Calculated properties

SiO2 (#12); r2SCAN shifted to the HSE06 gap; refractive index extrapolated to infinite wavelength: 1.37; electronic contribution to the dielectric constant: 1.88; RI at 589 nm: 1.38; zero-frequency electronic birefringence Δn(0): 0.001; Δn at 589 nm: 0.001; constringence: 87 [expt.: SiO2 (amorphous, silica glass): refractive index 1.459 (fibre); SiO2 (phase not stated): electronic permittivity 2.3 (from n squared); SiO2 (quartz (amethyst), P3121): size of the birefringence 0.009 (single crystal)]
Sc4Pt2Cu3 (#164); DFT-r2SCAN; imaginary dielectric function ε2 (interband only) at 0.5 eV: 80; imaginary dielectric function ε2 (interband only) at 0.75 eV: 62; imaginary dielectric function ε2 (interband only) at 1 eV: 48; imaginary dielectric function ε2 (interband only) at 1.25 eV: 30; imaginary dielectric function ε2 (interband only) at 1.5 eV: 19; imaginary dielectric function ε2 (interband only) at 2 eV: 12